Computed values

formula, symmetry, system, functional, remark, result
Li6PO5I, "F-43m, No. 216", +3% (001) biaxial strain, HSE06, -, calculated minimum direct band gap 6.706 eV; harmonic mean of the directional hole effective masses 2.664 m₀; energy relative to the unstrained structure 6.775 meV atom⁻¹; direction-averaged in-plane stress σ_ip (positive for tension) 3.332 GPa
Sc2STe2, R-3m, -, SCAN, doubtful: the gap is so narrow that the bands may be crossed or inverted, calculated minimum direct band gap 1.075 eV